DFT results

At the ωB97M-V//ωB97X-D3(BJ) level, the gas-phase abstraction Si(CH3)3(N(CH3)2) + OH → Si(CH3)3(N(CH2)(CH3)) + H2O shows a Δ_rH(298 K) of -112.5 kJ mol⁻¹, a reaction Gibbs free energy (T = 100 °C, p = 1 bar) of -118.3 kJ mol⁻¹, a reaction Gibbs free energy (T = 200 °C, p = 1 bar) of -120.1 kJ mol⁻¹, a reaction Gibbs free energy (T = 300 °C, p = 1 bar) of -121.9 kJ mol⁻¹ and a reaction Gibbs free energy (T = 400 °C, p = 1 bar) of -123.8 kJ mol⁻¹.